Calculated properties

We ran HSE06 on r2SCAN geometries on Pb-substituted InGaZnO₄ (R3m, 25% of the Ga sublattice, 3.1×10²¹ cm⁻³) (crystal with separate Ga and Zn layers, neutral dopants in a periodic supercell, undoped r2SCAN lattice parameters, without SOC) (remark: not checked against measurements; a negative gap means that bands overlap; its carriers are neither clearly free nor bound) and found that its calculated occupied–unoccupied gap of the doped cell on the sampled k-grid is -0.491 eV.
We ran HSE06-D3(BJ)//r2SCAN+rVV10 on the reaction OH* + N2H4 → NHNH2* + H2O (surface group's replacement) on hydroxylated (010) surface of β-Ga₂O₃ with terminal and bridging OH densities of 5.8 and 5.8 nm⁻², respectively (cell cross-section 1.37 nm² parallel to the surface) (remark: not checked against measurements) and found that its binding energy before reaction (negative if bound) is -1.40 eV, its reaction energy from separated reactants to separated products is 0.64 eV, its reaction energy from separated reactants to separated products, best site found is 0.10 eV, its pre-desorption reaction energy, from separated reactants to adsorbed products is -0.32 eV and its energy of desorption of the gaseous product is 0.95 eV.
We ran optB88-vdW on rev-vdW-DF2 geometries on an ordered monolayer of the sulfonic acid C4H10O3S (R-SO3H → RSO3* + ½ H2, R = butyl) on bare (111)-oriented platinum surface (5 molecules per square nanometre, with 1 in the computational cell) (remark: not checked against measurements; includes a rearrangement of the surface) and found that its energy of reaction per attached molecule starting from the unfunctionalised substrate and the gas (negative if downhill) is -0.95 eV.
When an O atom (bonded to 2 Ga and 1 Zn; 2.94 Å from the defect) at interstitial H (charge -1; as H on metal; nearest metals Ga at 1.5 Å, Ga at 3.3 Å, Zn at 3.3 Å, Ga at 3.3 Å and Ga at 3.4 Å) in a-Ga-Zn-O (cation ratio Ga:Zn = 2:1) is calculated with LAK on r2SCAN geometries (remark: such values missed their lab check; a learned potential made the glass; usually not the lowest form at this charge; includes a lasting rearrangement of the glass), the NQCC C_Q for ¹⁷O is 5.32 MHz.
When polar orthorhombic (Pca21) Hf0.5Zr0.5O2 with Gd on 6.25% of the cation sites, Si on 3.12% of the cation sites and compensating vacancies on 1.56% of the O sites (stress-free, one quasi-random Zr15Hf14Gd2SiO63 cell, single domain, axis 1 the long one and 3 along the polarization as counted from fluorite) is calculated with DFT-r2SCAN (remark: not checked against measurements), the C11 is 319 GPa, the C22 is 369 GPa, the C33 is 374 GPa, the C23 is 124 GPa, the C13 is 107 GPa and the C12 is 125 GPa.
We ran r2SCAN+rVV10 on a Si atom (bonded to 2 H and 2 N, and to O of the surface) of intact adsorbed SiH2(NEt2)2 on pristine monoclinic ZrO₂(1̄11) (adsorbed at an areal density of 0.75/nm²) and found that its shortest Si–H bond is 1.57 Å, its longest Si–H bond is 1.60 Å, its shortest Si–N bond is 1.73 Å, its longest Si–N bond is 1.84 Å, its adsorbate–substrate bond distance d(Si–O) is 1.72 Å and its height above the topmost non-hydrogen atom of the adsorbate-free surface is 1.1 Å.
When an ordered monolayer of the phosphonic acid C10H6F17O3P (R-PO(OH)2 → RPO3H* + H*, R = 1H,1H,2H,2H-perfluorodecyl, H* on a surface anion) on pristine α-Al₂O₃(11̄02) (2.74 molecules per square nanometre, with 2 in the computational cell) is calculated with rev-vdW-DF2 (remark: this kind of calculation missed its lab check; such tilts were far too large; protons moved, so the layer isn't quite the equation's product), the mean chain tilt from the substrate normal is 45.5 deg.
We ran HSE06 on r2SCAN geometries on an O atom (bonded to 4 Zn; 3.27 Å from the defect) at an O vacancy (charge 0; the missing O was bonded to 4 Zn; nearest metals Zn at 1.7 Å, Zn at 1.8 Å, Zn at 1.9 Å, Zn at 2.1 Å and Zn at 3.2 Å) in a-In-Zn-O (cation ratio In:Zn = 1:5) (remark: such values missed their lab check; a learned potential made the glass; it may ionize in a larger cell; the sign means little, as η is near 1) and found that its NQCC C_Q for ¹⁷O is -1.94 MHz.
When a single Si adatom on one-layer WSe₂ is calculated with r2SCAN+rVV10, the nearest-neighbor Se distance at the lowest-energy site is 2.36 Å, the vertical distance above the outermost atom of the clean surface, at the minimum-energy site is 2.33 Å, the q_Bader at the most stable adsorption site is 0.27 e and the adatom local spin magnetic moment, magnitude, by Hirshfeld analysis at the energetically most favorable site is 1.36 μ_B.
We ran detailed balance with unit sticking on RPBE//rev-vdW-DF2 on vtms adsorbed on Al/Cu-terminated η2-CuAl(001) (axes b < c < a) (vtms: vinyltrimethylsilane, SiC5H12) (remark: the same calculation in rev-vdW-DF2 missed its lab check on binding energies) and found that its log10 of the thermal desorption rate constant k_des in s⁻¹ at 200 °C is 11.4, its log10 of the thermal desorption rate constant k_des in s⁻¹ at 300 °C is 12.5 and its log10 of the thermal desorption rate constant k_des in s⁻¹ at 400 °C is 13.3.
We ran ωB97X-D3(BJ) on the reactant complex of the gas-phase insertion ScCp2Cl + SiF2 → Sc(SiClF2)Cp2 (multiplicity = 1) and found that its S_rel (298 K, 1 bar, separated reactants as zero) is -186.3 J/(mol K), its additional inter-reactant Sc–F bond distance is 2.17 Å, its Sc-F Mayer bond order (extra bond between the reactants) is 0.28 and its total Hirshfeld charge of the reactant 1 fragment is 0.13 e.
When a defect pair of O at a substitutional site and N at a substitutional site in carbon (Fd3̄m) (Cs-symmetric defect, net charge 0) is calculated with DFT-r2SCAN, the mean O–C distance (defect O to 2 C neighbours) is 1.402 Å, the mean N–C distance (defect N to 3 C neighbours) is 1.449 Å and the total spin magnetic moment is 1 μ_B.
When a defect pair of a Zr substitutional on Hf and a C substitutional on O in o-hafnium oxide (Pca2₁) (charge +1, spin 1/2, on the O site with 4 Hf at a mean 2.18 Å, about C1 symmetry, nucleus: Hf with 7 O at 2.03 to 2.25 Å, 4.51 Å from the atom with the most spin) is calculated with DFT-HSE06 (remark: the electron may be partly the host's own; the isotropic part lacks core polarization), the principal component of A(¹⁷⁷Hf) with the smallest absolute value is 11.0 MHz, the ¹⁷⁷Hf HFC principal value Aii (second largest in magnitude) is 11.1 MHz and the ¹⁷⁷Hf HFC principal value Aii (greatest in magnitude) is 14.1 MHz.
When a substrate-free layer, 0.57 nm thick, parallel to the (001) plane of tantalum phosphide (I4₁md) (non-symmetric slab, 4 layers of atoms, tantalum-terminated upper face decorated with ordered nitrogen adatoms (9 nm⁻²), at 300 K, current parallel to the more resistive <100> axis in the film plane) is calculated with DFT-r2SCAN (remark: not checked against measurements; for the clean film: magnetic here, unlike the bulk, perhaps spuriously; for the clean film: functionals differ widely on its moments), the fraction of the adsorbate-free film's ballistic conductance along the same lattice direction is 1.87.
We ran r2SCAN+rVV10 on α-quartz SiO2(10-10) with 7.6 vicinal silanols per nm², after replacing 2.3 OH per nm² by F (simulation cell with a 1.31 nm² cross-section parallel to the surface) and found that its broken back-bond count per simulation cell is 0.
When the gas-phase ligand-exchange reaction BH₂CH₃ + SiH₄ → BH₃ + SiH₃CH₃ is calculated with ωB97X-D3(BJ), the r_B–H (new bond in product 1) is 1.20 Å, the Mayer bond order of the first product's new boron–hydrogen bond is 0.98, the partial atomic charge (Hirshfeld) on B in product 1 is 0.18 e, the d(Si–C) of the new bond in the second product is 1.87 Å, the second-product Mayer bond order for the newly created Si–C bond is 1.10 and the q_Hirshfeld(Si) in product 2 is 0.31 e.